W3Re (Pm-3n) by PBE -> E_form 0.03 eV per atom
molybdomenite (PbSeO3) by LDA -> E_form -1.29 eV per atom [measured: formation enthalpy = -127.3 kcal/mol (298 K)]